DFT results

r²SCAN+rVV10 gives a bilayer of boron phosphide on MoSSe (Se-Mo-S from the bottom) in AbA Cb stacking (sites lettered from the bottom, anions in capitals, strained to a common lattice) (remark: not checked against measurements) a valence band maximum relative to the vacuum above (at K) of -5.389 eV, a share of the valence band maximum on layer 1 from the bottom of 10 %, a share of the valence band maximum on layer 2 from the bottom of 90 %, a conduction band minimum relative to the vacuum above (at K) of -4.270 eV, a share of the conduction band minimum on layer 1 from the bottom of 35 % and a share of the conduction band minimum on layer 2 from the bottom of 65 %.
HSE06 on r²SCAN+rVV10 geometries predicts that monolayer GaSe-type AlTe on a polar monolayer of α-In2Se3-type In2S3 (1×1 on 1×1 cells, the polar layer strained to fit, the polar layer's dipole away from GaSe-type AlTe, which lies on its sixfold side) (remark: not checked against measurements) has a valence band maximum relative to the vacuum above (at 0.27 of the way from Γ to K) of -5.656 eV, a share of the valence band maximum on layer 1 from the bottom of 10 %, a share of the valence band maximum on layer 2 from the bottom of 90 %, a conduction band minimum relative to the vacuum above (at Γ) of -5.495 eV, a share of the conduction band minimum on layer 1 from the bottom of 66 % and a share of the conduction band minimum on layer 2 from the bottom of 34 %.
rev-vdW-DF2 with spin-orbit coupling predicts that a parallel bilayer of MgCl2 on PtSe2 in AbC AbC stacking (sites lettered from the bottom, anions in capitals, strained to a common lattice) (remark: not checked against measurements) has a valence band maximum relative to the vacuum above (at Γ) of -5.382 eV, a share of the valence band maximum on layer 1 from the bottom of 100 %, a share of the valence band maximum on layer 2 from the bottom of 0.00 %, a conduction band minimum relative to the vacuum above (at 0.44 of the way from Γ to M) of -4.286 eV, a share of the conduction band minimum on layer 1 from the bottom of 98 % and a share of the conduction band minimum on layer 2 from the bottom of 2 %.
rev-vdW-DF2 with spin-orbit coupling gives a bilayer of H-MoSTe (Te-Mo-S from the bottom) on MoSe₂ in AbA BcB stacking (stacking written from the bottom layer up, anion sites capitalized, lattice mismatch fully accommodated by strain) (remark: not checked against measurements) a valence band maximum relative to the vacuum above (at 0.06 of the way from Γ to K) of -6.155 eV, a share of the valence band maximum on layer 1 from the bottom of 2 %, a share of the valence band maximum on layer 2 from the bottom of 98 %, a conduction band minimum relative to the vacuum above (at K) of -5.468 eV, a share of the conduction band minimum on layer 1 from the bottom of 100 % and a share of the conduction band minimum on layer 2 from the bottom of 0.00 %.
optB86b-vdW gives a MoSe₂ multilayer of 5 layers in the AbA BcB CaC BcB CaC stacking order (stacking sequence read from the bottom up, capital letters denote anions) (remark: not checked against measurements) a valence band maximum relative to the vacuum above of -5.217 eV and a conduction band minimum relative to the vacuum above of -4.286 eV.
r²SCAN+rVV10 predicts that an NbOI2-type monolayer of NbOCl2 (at -1% biaxial strain, relaxed from a polar start) (remark: not checked against measurements) has a valence band maximum relative to the vacuum above (at S) of -6.314 eV and a conduction band minimum relative to the vacuum above (at Y) of -5.275 eV.
optB86b-vdW predicts that a bilayer of GaSe-type Ga2SSe (S-Ga-Ga-Se from the bottom) on GaSe in AbbA CaaC stacking (stacking written from the bottom layer up, anion sites capitalized, lattice mismatch fully accommodated by strain) (remark: not checked against measurements) has a valence band maximum relative to the vacuum above of -5.557 eV and a conduction band minimum relative to the vacuum above of -4.088 eV.
LDA predicts that a parallel bilayer of GaSe-type InS in AbbA BccB stacking (stacking sequence read from the bottom up, capital letters denote anions) (remark: not checked against measurements) has a valence band maximum relative to the vacuum above of -6.237 eV and a conduction band minimum relative to the vacuum above of -4.824 eV.
HSE06 on r²SCAN+rVV10 geometries predicts that monolayer α-In₂Se₃-type Al₂SSe₂ whose planes run S, Al, Se, Al, Se from the bottom (reversed polarity (4-fold metal at top), cell clamped to the polar one (4-fold metal at bottom)) (remark: not checked against measurements) has a valence band maximum relative to the vacuum above (at 0.12 of the way from Γ to M) of -5.267 eV and a conduction band minimum relative to the vacuum above (at M) of -2.691 eV.
rev-vdW-DF2 with spin-orbit coupling predicts that bilayer GaS (parallel, AbbA BccB stacking) (P⊥ = 2 GPa, sites bottom → top, anions uppercase) (remark: not checked against measurements) has a valence band maximum relative to the vacuum above (at 0.17 of the way from Γ to K) of -6.010 eV, a share of the valence band maximum on layer 1 from the bottom of 49 %, a share of the valence band maximum on layer 2 from the bottom of 51 %, a conduction band minimum relative to the vacuum above (at M) of -4.103 eV, a share of the conduction band minimum on layer 1 from the bottom of 53 % and a share of the conduction band minimum on layer 2 from the bottom of 47 %.
LDA predicts that a bilayer of GaSe-type Ga2SSe (S-Ga-Ga-Se from the bottom) on GaS in AbbA CaaC stacking (stacking written from the bottom layer up, anion sites capitalized, lattice mismatch fully accommodated by strain) (remark: not checked against measurements) has a valence band maximum relative to the vacuum above of -5.786 eV and a conduction band minimum relative to the vacuum above of -3.879 eV.
rev-vdW-DF2 gives a bilayer of GaSe-type Ga2SSe (Se-Ga-Ga-S from the bottom) on GaSe-type Ga2SSe (S-Ga-Ga-Se from the bottom) in AbbA BaaB stacking (sites lettered from the bottom, anions in capitals) (remark: not checked against measurements) a valence band maximum relative to the vacuum above of -6.035 eV and a conduction band minimum relative to the vacuum above of -4.408 eV.